First-principles data

orthorhombic ordered Ge0.25Si0.75O2 (space group #47) by r2SCAN0 (remark: doubtful: it includes the strain energy of another functional's geometry) -> energy relative to the ordered Immm structure 8.864 meV per atom
orthorhombic ordered Sn0.75Si0.25O2 (space group #47), Pmmm-ordered, unlike-pair fraction 0% by rSCAN (remark: doubtful: it includes the strain energy of another functional's geometry) -> energy relative to the ordered Immm structure 56.71 meV per atom